Simulation summary

bare W(110), reaction Mo(cht)(CO)3 → C10H7MoO3* + H* (by C-H scission; Mo(cht)(CO)3 = tricarbonyl(cycloheptatriene)molybdenum) at a full inhibitor layer of bis(dimethylamino)dimethylsilane (bound by SiMe2(NMe2)2 → SiC4H12N* + C2H6N*; 1.3 per nm²), 1.48 nm² cell, gas at 10 Pa by transition-state theory on optB88-vdW//r2SCAN+rVV10 (remark: not checked against measurements; from a constrained structure, not a true saddle; the inhibitors move aside, over an unknown barrier; the top may be a constrained point on the way into the layer; with estimated vibrations) → log10 of the net rate per site in s⁻¹ at 150 °C, ignoring competing reactions -13.7, log10 of the net rate per site in s⁻¹ at 250 °C, ignoring competing reactions -12.1, log10 of the net rate per site in s⁻¹ at 350 °C, ignoring competing reactions -10.9
bare Ru(0001), reaction [C6H17N2Si]* + HfI4 → I* + [C6H17N2Si]HfI3* at a full inhibitor layer of bis(dimethylamino)dimethylsilane (bound by SiMe2(NMe2)2 → SiC6H17N2* + ½ H2; 1.9 per nm²), 1.57 nm² cell, gas at 10 Pa by transition-state theory on r2SCAN+rVV10 (remark: not checked against measurements; a higher saddle may lie on the way; an unconfirmed saddle; the product can fall back, so it assumes a further step that takes 1 s; with estimated vibrations) → log10 of the net rate per site in s⁻¹ at 150 °C, ignoring competing reactions -2.8, log10 of the net rate per site in s⁻¹ at 250 °C, ignoring competing reactions -2.8, log10 of the net rate per site in s⁻¹ at 350 °C, ignoring competing reactions -4.4
methylated amorphous SiO2 with 2.8 Si-CH3/nm² and 1.4 OH/nm² (model of SiOCH), reaction O-H* + BuCN → O-(BuCN·H)* (BuCN = pentanenitrile), A = 1.45 nm², P = 10 Pa by transition-state theory on r2SCAN+rVV10 (remark: this method missed its lab check on sticking probabilities; one patch of a glass that a learned potential made; the product can fall back, so it assumes a further step that takes 1 s; the slab may have a lower form) → log10 of the net rate per site in s⁻¹ at 150 °C, ignoring competing reactions -15.7, log10 of the net rate per site in s⁻¹ at 250 °C, ignoring competing reactions -12.9, log10 of the net rate per site in s⁻¹ at 350 °C, ignoring competing reactions -11.0, log10 of the net rate per site in s⁻¹ at 450 °C, ignoring competing reactions -10.6
amorphous HfO2 with 6.7 OH per nm², reaction O-H* + Hf(OtBu)4 → O-Hf(OtBu)3* + tBuOH (Hf(OtBu)4 = tetrakis(tert-butoxo)hafnium) at a full inhibitor layer of butylphosphonic acid (bound by BuPO3H2 + OH* → PC4H10O3* + H2O; 3.3 per nm²), less one molecule per cell,, 1.19 nm² cell, gas at 10 Pa by transition-state theory on r2SCAN+rVV10 (remark: not checked against measurements; a surface atom is drawn up, over an unknown barrier; an unconfirmed saddle; crowded by its periodic images; one patch of a glass that a learned potential made; the separated products may be too high; with estimated vibrations) → log10 of the net rate per site in s⁻¹ at 150 °C, ignoring competing reactions -3.1, log10 of the net rate per site in s⁻¹ at 250 °C, ignoring competing reactions -2.8, log10 of the net rate per site in s⁻¹ at 350 °C, ignoring competing reactions -2.8
amorphous Si3N4 with 4.3 NH2 and 4.3 NH per nm², reaction N-H* + MoCl5 → N-MoCl4* + HCl at a full inhibitor layer of benzotriazole (bound by benzotriazole + NH2* → C6H4N3* + NH3; 3.4 per nm²), less one molecule per cell,, 1.16 nm² cell, gas at 10 Pa by transition-state theory on optB88-vdW//r2SCAN+rVV10 (remark: not checked against measurements; from a constrained structure, not a true saddle; its edge-sharing tetrahedra may be unusually reactive; one patch of a glass that a learned potential made; the products lie above the transition state; the slab has a lower form; with estimated vibrations) → log10 of the net rate per site in s⁻¹ at 250 °C, ignoring competing reactions 4.1, log10 of the net rate per site in s⁻¹ at 400 °C, ignoring competing reactions 3.9, log10 of the net rate per site in s⁻¹ at 550 °C, ignoring competing reactions 3.3
a-Al2O3 (7.2 OH/nm²), reaction C3H9Si* + H2 → C3H10Si + H* at a full inhibitor layer of (diethylamino)trimethylsilane (bound by SiMe3(NEt2) + H* → SiC3H9* + C4H11N; 2.7 per nm²), A = 1.11 nm², P = 10 Pa by transition-state theory on optB88-vdW//r2SCAN+rVV10 (remark: r2SCAN+rVV10 missed its lab check on layers' densities and losses; one patch of a glass that a learned potential made; the slab has a lower form; with estimated vibrations) → log10 of the net rate per site in s⁻¹ at 150 °C, ignoring competing reactions -25.1, log10 of the net rate per site in s⁻¹ at 250 °C, ignoring competing reactions -19.8, log10 of the net rate per site in s⁻¹ at 350 °C, ignoring competing reactions -16.3, log10 of the net rate per site in s⁻¹ at 450 °C, ignoring competing reactions -13.7